Relaxed structures from a DFT study of an N vacancy near the interface of SiO2 on GaN(1-100)

They can include metastable forms and reference structures, such as a clean host or a free molecule. Learned potentials proposed many of the starting structures, and made any amorphous part.

A periodic cell (Ga160H8N159O140Si70, charge -3), relaxed in HSE06:
537
Lattice="12.7344 10.3688 0 -12.7344 10.3688 0 -0.7418 0.9081 25.2844" pbc="T T T"
N -1.84 4.705 0.424
N -1.839 15.071 0.41
Ga -1.828 2.73 0.605
N 4.576 4.836 0.636
Ga 1.39 8.043 0.619
N -1.882 9.889 0.648
N 10.853 9.891 0.649
N -11.269 10.038 0.606
N 1.465 10.036 0.607
Ga -1.828 13.095 0.597
N 4.575 15.208 0.632
Ga 1.396 18.416 0.612
Ga 1.405 2.797 0.701
N -5.021 4.609 0.701
N 1.395 4.749 0.676
Ga -1.803 7.933 0.665
Ga -4.996 8.017 0.704
Ga 7.737 8.019 0.701
Ga 1.405 13.16 0.697
N -5.018 14.983 0.697
N 1.398 15.113 0.672
Ga -1.8 18.304 0.655
Ga -8.181 8.06 0.818
Ga 4.549 8.052 0.809
N -8.111 10.014 0.833
N 4.622 10.01 0.828
Ga -8.139 13.248 0.814
Ga 4.594 13.248 0.81
N -5.036 9.987 0.906
N 7.699 9.99 0.904
Ga -5.001 13.068 0.942
Ga 7.733 13.064 0.947
Ga -0.213 0.24 1.51
Ga -0.249 5.423 1.49
Ga -0.214 10.603 1.51
Ga -3.393 15.732 1.548
Ga -0.25 15.79 1.475
N -0.223 2.188 1.576
Ga -3.395 5.362 1.557
Ga 2.966 5.478 1.608
N -3.395 7.311 1.627
N -0.187 7.376 1.593
N -0.223 12.554 1.573
Ga 2.968 15.846 1.603
N -3.39 17.681 1.621
N -0.182 17.743 1.584
Ga -6.562 5.424 1.661
Ga 6.172 5.427 1.658
N -6.574 7.367 1.687
N 2.919 7.421 1.673
N 6.16 7.37 1.682
Ga -3.387 10.58 1.729
Ga 2.988 10.646 1.702
Ga 9.348 10.581 1.729
Ga -9.746 10.653 1.703
N -3.329 12.525 1.72
N 9.403 12.525 1.724
N -9.75 12.601 1.685
N 2.984 12.598 1.684
N 2.921 17.788 1.673
Ga -6.584 10.638 1.844
Ga 6.147 10.634 1.842
N -6.616 12.575 1.83
N 6.113 12.573 1.831
N -0.229 15.147 3.342
Ga -0.222 2.821 3.427
N -3.386 4.771 3.416
N -0.229 4.783 3.351
N 2.971 4.808 3.432
Ga -0.203 7.999 3.439
N -0.207 9.966 3.375
Ga -0.224 13.183 3.421
N -3.382 15.139 3.409
N 2.973 15.17 3.43
Ga -0.201 18.371 3.428
N -0.205 20.334 3.372
Ga -3.362 2.82 3.526
Ga 2.969 2.853 3.514
Ga -9.792 8.019 3.509
Ga -6.575 7.995 3.531
Ga -3.385 7.966 3.474
Ga 2.941 8.016 3.514
Ga 6.158 7.995 3.53
Ga 9.352 7.967 3.469
N -3.384 9.925 3.521
N 9.353 9.925 3.52
N -9.767 9.975 3.498
N 2.966 9.976 3.499
Ga -3.362 13.186 3.523
Ga 2.968 13.213 3.511
N -6.574 15.168 3.481
N 6.153 15.164 3.49
N -6.585 9.944 3.606
N 6.15 9.945 3.606
Ga -6.583 13.22 3.611
Ga 6.15 13.214 3.613
Ga -1.787 15.779 4.348
Ga 1.353 15.785 4.342
N -1.775 2.175 4.402
N 1.358 2.198 4.37
Ga -4.964 5.415 4.397
Ga -1.785 5.413 4.365
Ga 1.353 5.421 4.366
Ga 4.551 5.439 4.404
N -8.194 7.377 4.417
N -4.974 7.36 4.417
N -1.783 7.364 4.381
N 1.356 7.375 4.412
N 4.544 7.386 4.416
N 7.766 7.362 4.413
Ga -11.38 10.614 4.38
Ga -1.772 10.581 4.391
Ga 1.353 10.602 4.386
Ga 10.964 10.589 4.387
N -1.773 12.541 4.404
N 7.774 12.549 4.44
N -8.19 12.565 4.445
N -4.956 12.551 4.439
N 1.357 12.562 4.373
Ga -4.964 15.785 4.392
Ga 4.549 15.801 4.405
N -1.776 17.728 4.378
N 1.356 17.736 4.404
Ga -8.193 10.614 4.464
Ga -4.965 10.591 4.459
Ga 4.54 10.604 4.469
Ga 7.771 10.59 4.458
N 4.538 12.561 4.452
Ga -1.788 2.831 6.242
Ga 1.366 2.828 6.229
N -4.975 4.776 6.223
N -1.794 4.782 6.196
N 1.365 4.779 6.191
N 4.575 4.791 6.208
Ga -1.78 7.989 6.243
N 10.952 9.947 6.212
N -11.366 9.952 6.203
N -1.788 9.951 6.219
N 1.366 9.957 6.213
Ga -1.794 13.182 6.241
Ga 1.364 13.179 6.222
N -4.964 15.146 6.217
N -1.795 15.139 6.187
N 1.365 15.137 6.179
N 4.56 15.145 6.229
Ga -1.777 18.366 6.233
Ga 1.371 18.371 6.25
Ga -8.189 8.005 6.269
Ga -4.978 8 6.265
Ga 1.369 7.991 6.273
Ga 4.541 7.998 6.28
Ga 7.757 7.999 6.264
N -8.187 9.95 6.263
N -4.979 9.952 6.269
N 4.547 9.955 6.272
N 7.762 9.951 6.269
Ga -8.183 13.213 6.275
Ga -4.97 13.193 6.273
Ga 4.552 13.19 6.279
Ga 7.769 13.191 6.274
N -0.221 2.171 7.128
N -9.774 12.537 7.111
N -0.216 12.542 7.146
N 2.95 12.54 7.14
Ga -0.215 15.769 7.141
Ga 2.951 15.775 7.133
N -3.365 17.728 7.147
Ga -3.371 5.408 7.161
Ga -0.195 5.403 7.217
Ga 2.953 5.408 7.18
N -6.59 7.361 7.161
N -3.379 7.365 7.152
N -0.215 7.364 7.185
N 2.959 7.371 7.19
N 6.155 7.369 7.162
Ga -9.786 10.6 7.162
Ga -6.589 10.6 7.164
Ga -3.375 10.591 7.162
Ga -0.208 10.578 7.172
Ga 2.945 10.574 7.184
Ga 6.152 10.59 7.167
Ga 9.368 10.597 7.157
N -3.379 12.55 7.175
N 9.355 12.55 7.169
N -6.569 12.554 7.152
N 6.163 12.55 7.155
Ga -6.573 15.782 7.154
Ga -3.376 15.776 7.152
Ga 6.166 15.78 7.152
N -0.199 17.717 7.183
N 2.952 17.723 7.183
Ga -0.203 20.967 7.158
N 3.034 4.75 8.93
Ga -0.205 2.845 8.978
N -3.407 4.778 8.983
N -0.245 4.763 9.009
Ga -6.597 8.001 9.008
Ga -3.371 8.002 8.997
Ga 6.135 7.995 9.019
N -9.762 9.915 8.964
N -6.593 9.946 8.972
N -0.22 9.947 8.989
N 2.957 9.934 8.998
N -3.396 9.964 8.984
N 6.153 9.953 8.979
N 9.357 9.954 8.976
Ga -9.778 13.22 8.956
Ga -6.579 13.213 8.992
Ga -3.397 13.191 9.023
Ga -0.219 13.171 8.982
Ga 2.956 13.169 8.972
Ga 6.167 13.193 8.992
Ga 9.354 13.204 9.018
N -3.367 15.139 8.983
N -0.214 15.133 8.975
N 2.953 15.133 8.956
N 6.16 15.146 8.981
N -6.526 15.157 8.974
Ga -3.361 18.371 8.986
Ga -0.182 18.353 9.042
Ga 2.961 18.36 9.046
N -0.217 20.281 8.963
Ga 2.922 7.944 9.094
Ga -0.183 7.963 9.068
N 1.377 2.05 9.732
N -8.158 12.522 9.846
N -1.805 2.175 9.913
Ga -4.97 5.394 9.935
Ga 4.541 5.413 9.88
N -4.986 7.351 9.864
N 7.776 7.351 9.86
Ga -11.351 10.531 9.897
Ga -8.192 10.584 9.897
Ga -5.01 10.619 9.871
Ga -1.794 10.591 9.906
Ga 4.548 10.564 9.906
Ga 7.745 10.613 9.868
Ga 10.957 10.602 9.892
N 1.368 12.506 9.857
N 4.567 12.535 9.856
N -4.997 12.574 9.949
N -1.803 12.559 9.929
N 7.741 12.57 9.941
Ga -4.957 15.763 9.932
Ga -1.797 15.755 9.941
Ga 1.373 15.793 9.896
Ga 4.553 15.782 9.869
N -1.777 17.706 9.937
Ga -1.79 5.398 9.966
N -8.188 7.361 9.975
N -1.816 7.369 9.957
N 1.354 7.388 10.04
N 4.568 7.386 9.997
Ga 1.374 10.508 9.963
N 1.401 17.735 10.059
Ga 1.304 5.352 10.584
Ga 1.394 2.981 11.443
Ga 7.794 8.027 11.648
Ga -8.186 13.23 11.637
Ga 1.377 13.198 11.632
Ga -1.788 2.867 11.748
N 4.715 4.772 11.663
Ga -4.982 8.034 11.65
N -11.343 9.9 11.728
N -8.213 9.946 11.714
N 10.964 9.934 11.699
N -5.039 9.98 11.667
N -1.812 9.973 11.721
N 4.56 9.973 11.727
N 7.741 9.971 11.663
Ga 4.55 13.182 11.662
N 4.54 15.145 11.667
N 1.365 15.17 11.699
N -5.008 4.773 11.79
N -1.994 4.779 11.789
Ga -8.173 8.022 11.837
Ga -1.806 8.018 11.786
N 1.382 9.872 11.786
Ga -5.033 13.208 11.816
Ga -1.791 13.194 11.77
Ga 7.72 13.204 11.805
N -4.884 15.145 11.79
N -1.802 15.146 11.791
Ga -1.757 18.367 11.752
Ga 4.599 8.034 11.881
Ga 1.388 7.849 12.019
Ga 1.416 18.37 11.994
Ga 2.985 5.604 12.386
N -9.804 12.59 12.439
N -0.156 2.134 12.531
Ga -0.235 5.461 12.546
N 2.95 12.564 12.513
N -6.511 7.328 12.612
N 6.301 7.341 12.641
Ga -3.428 10.586 12.579
Ga 9.349 10.58 12.565
N -3.403 12.518 12.632
N -0.167 12.497 12.611
N 9.336 12.5 12.617
Ga 2.974 15.746 12.643
Ga 6.112 15.738 12.641
Ga -6.529 15.753 12.649
N -3.378 17.786 12.644
N -3.457 7.44 12.677
Ga -0.2 10.5 12.701
Ga 2.955 10.545 12.724
Ga 6.154 10.544 12.66
Ga -6.624 10.555 12.662
Ga -9.792 10.65 12.687
N -6.647 12.509 12.742
N 6.098 12.509 12.725
Ga -0.197 15.721 12.728
Ga -0.183 20.935 12.653
Ga -3.449 5.449 12.817
Ga -3.355 15.804 12.801
N -0.225 17.674 12.887
N -0.365 7.459 12.975
N 3.09 17.707 13.099
N 3.249 7.535 13.221
H -3.367 12.788 13.614
H 9.379 12.773 13.598
O 2.711 4.575 13.855
Si -9.909 13.373 14.001
Si 0.022 2.837 14.116
O -0.278 4.396 14.078
Si 2.895 13.195 14.147
O 2.883 14.782 14.145
Si -6.395 7.97 14.249
O -6.696 9.534 14.179
O 6.175 9.556 14.194
O -3.646 9.804 14.181
O 9.226 9.779 14.17
H -9.857 10.292 14.168
H 2.923 10.336 14.231
Si 0.044 13.128 14.227
O -0.149 14.712 14.238
O -6.611 14.796 14.196
O 5.953 14.783 14.182
Si -3.466 18.556 14.24
O -0.194 19.976 14.229
Si 6.437 7.981 14.278
Si -3.564 8.21 14.272
Si 5.752 13.21 14.319
Si -7.007 13.26 14.319
O -0.321 9.728 14.356
Si -0.666 8.171 14.549
Si -0.551 18.445 14.478
O -3.419 5.088 14.617
O -3.195 15.416 14.59
O 1.487 2.433 14.713
O 1.504 12.651 14.779
O 4.278 12.708 14.819
O -8.543 12.957 14.751
Si 3.738 7.543 14.911
O -4.952 7.635 14.915
O 7.9 7.62 14.906
Si 3.612 17.824 14.863
O -2.085 18.125 14.934
O -1.059 1.985 14.988
O -7.545 7.075 14.951
O -2.203 7.834 15.027
O 5.316 7.128 15.056
O -1.107 12.366 15.064
O 6.687 12.57 15.44
O -6.233 12.509 15.504
O -9.093 8.888 15.673
O 0.2 17.757 15.731
O 0.118 7.472 15.781
O 3.771 8.967 15.755
O 2.849 16.786 15.839
O 2.936 6.495 15.865
Si -3.359 15.095 16.149
Si -3.433 4.74 16.172
O -4.803 14.452 16.419
Si -1.388 2.331 16.514
O -2.422 3.534 16.527
O -4.879 4.186 16.631
Si -1.348 12.717 16.608
O -2.294 13.993 16.676
Si -5.488 13.07 16.804
Si 7.224 13.108 16.854
O -4.504 11.843 17.107
O 8.182 11.884 17.222
O -0.037 2.782 17.264
O -3.09 5.871 17.276
Si -8.86 9.142 17.265
Si 3.926 9.199 17.344
O 10.743 11.42 17.303
O 0.072 13.077 17.279
O -3.225 16.265 17.262
Si 0.092 17.935 17.344
Si 0.102 7.633 17.388
O -1.961 11.456 17.408
Si 2.814 6.468 17.478
Si 2.775 16.767 17.462
O 0.408 9.203 17.646
O -9.953 10.278 17.64
O 0.381 19.506 17.588
O 2.819 10.329 17.717
O 1.263 6.63 17.917
O 1.234 16.94 17.921
O -9.124 7.695 17.962
O 3.637 7.753 18.03
O -7.469 9.613 17.983
O 5.305 9.666 18.081
O 6.193 13.317 18.067
O -6.354 13.394 18.117
O -1.266 17.616 18.135
O 3.438 5.151 18.178
O -1.233 7.315 18.231
Si -3.387 11.461 18.163
Si 9.384 11.491 18.172
O 3.399 15.453 18.164
Si -11.313 9.985 18.462
Si 1.461 10.018 18.534
Si -2.595 6.558 18.636
Si -2.647 16.927 18.605
Si 0.436 2.523 18.775
O -3.692 10.028 18.765
O 9.079 10.084 18.831
Si 0.426 12.888 18.836
O 1.702 3.427 19.032
O -11.956 11.339 19.002
O -3.787 7.522 19.147
O 0.838 11.365 19.13
O -3.781 17.941 19.14
O 1.6 13.882 19.195
Si 3.117 4.058 19.326
O -3.366 12.593 19.325
O 9.514 12.654 19.292
O -8.531 13.249 19.404
O 4.099 13.179 19.44
Si 3.076 14.413 19.369
Si -6.958 12.958 19.532
Si 5.69 12.951 19.541
Si -7.109 9.861 19.567
O 1.86 9.038 19.729
Si 5.643 9.884 19.667
O -0.831 13.318 19.733
O 1.829 19.408 19.685
O -0.7 2.966 19.818
Si -4.175 8.923 19.817
O -6.695 11.4 19.796
Si 8.585 8.957 19.852
O 6.024 11.431 19.918
O -2.33 16.002 19.925
O -2.287 5.63 19.956
O -5.791 9.007 20.015
O 6.977 9.045 20.092
Si -2.08 2.424 20.429
Si -2.177 12.774 20.409
O -8.418 9.589 20.505
O 4.339 9.57 20.598
O 6.363 13.844 20.721
O 3.059 4.698 20.805
Si -9.815 8.812 20.829
O -6.305 13.757 20.788
O 3.141 15.092 20.822
Si 2.934 8.79 20.882
O 3.319 17.641 20.92
O 3.328 7.248 20.96
O -1.852 11.308 20.966
O 10.921 11.309 20.972
O -4.56 5.336 21.17
O 5.446 5.769 21.227
O -3.315 9.132 21.193
O 9.453 9.128 21.223
O -4.592 15.729 21.156
O 5.492 16.244 21.238
Si -2.958 5.094 21.334
Si -2.992 15.473 21.312
O -2.621 3.515 21.483
Si 3.852 5.872 21.542
O -2.678 13.888 21.459
Si 6.69 15.19 21.543
Si 3.893 16.299 21.536
Si -6.046 15.149 21.559
O -0.679 9.01 21.777
Si -2.026 9.932 21.788
O -0.656 19.38 21.782
Si -1.996 20.309 21.802
O -10.656 9.188 22.145
O 2.062 9.154 22.183
O -2.381 5.768 22.724
O -2.402 16.14 22.701
Si 0.574 9.3 22.803
Si 0.601 19.682 22.796
O 3.474 5.773 23.123
O -12.411 10.895 23.123
O 0.313 10.886 23.128
O 3.49 16.191 23.109
O -6.017 15.053 23.178
O 6.692 15.057 23.164
O -2.216 10.428 23.306
O 10.537 10.44 23.317
O -4.524 11.044 23.832
O 8.215 11.048 23.832
O -4.462 6.597 23.949
O -7.306 11.077 23.895
O 5.429 11.081 23.893
O -10.102 11.273 23.858
O 2.63 11.271 23.852
O -4.464 16.988 23.951
Si -2.858 6.464 24.119
O -7.099 6.823 24.14
O 5.625 6.812 24.122
Si -2.86 16.837 24.105
O 0.529 8.44 24.162
O 0.57 18.817 24.152
Si -5.834 5.853 24.261
Si -2.991 11.402 24.294
Si 9.746 11.409 24.298
Si -11.634 11.669 24.278
Si 1.097 11.662 24.275
Si -5.831 16.232 24.26
O -2.648 2.603 24.373
O 0.791 2.861 24.377
Si 4.036 6.612 24.376
O -2.307 7.926 24.38
O -2.645 12.964 24.367
O 0.789 13.223 24.374
Si 4.046 17.001 24.381
O -2.29 18.292 24.371
O -9.244 8.111 24.529
O 3.479 8.091 24.525
H -5.694 8.736 24.472
H 7.03 8.736 24.469
Si -8.7 11.675 24.515
Si 4.032 11.674 24.511
Si -5.873 11.539 24.554
Si 6.863 11.542 24.551
O -8.653 13.268 24.553
O 4.077 13.267 24.551
O -5.781 13.11 24.663
O 6.953 13.114 24.662
H 0.682 5.992 24.996
H 0.69 16.355 24.991
